Calculated properties

Fe₂Co₃Ga(101̄0) surface in #164, 10.3 Å slab
functional: LDA
E_vac − EF: 4.4 eV